With r2SCAN on r2SCAN+rVV10 geometries, we obtain for γ-InSe:Cl (R3m) with 6.25% of Se replaced by Cl (1.1 × 10^21 cm^-3) (bulk layered crystal, neutral dopants (q = 0) in a periodic array, site coordinated by 3 In in the higher-z half of its layer, cell vectors fixed at the undoped r2SCAN+rVV10 lattice, no spin-orbit interaction) (remark: not checked against measurements) a doping-induced energy shift of the bottom level of the split CB edge manifold of -0.250 eV, a CB-edge spectral weight in the lowest split level of 68 %, an energy shift on doping of the second-lowest component of the split conduction band minimum of 0.202 eV and a spectral weight of the second-lowest sublevel of the split CBM of 29 %.